## H_i in a-In-Ga-Zn-O (In:Ga:Zn = 1:2:1), model 8 (171 atoms/cell)
HISS + transition-state theory with r2SCAN prefactors results
remark: a learned potential made the glass; the activation energy is too high, to judge by measurements
Arrhenius activation energy of the defect diffusivity (q = +1, 100–400 °C): 1.52 eV
Arrhenius pre-exponential of the diffusivity as log10(D_0 in cm²/s), q = +1, T = 100–400 °C: -1.1

## an O vacancy in amorphous In-Ga-Zn oxide (In:Ga:Zn = 2:1:2), 161-atom sample no. 1
HSE06 + transition-state theory with r2SCAN prefactors results
remark: a learned potential made the glass; not checked against measurements; corrected for the glass's own relaxation
Arrhenius activation energy of the defect diffusivity (q = +2, 100–400 °C): 1.53 eV
Arrhenius pre-exponential of the diffusivity as log10(D_0 in cm²/s), q = +2, T = 100–400 °C: -0.1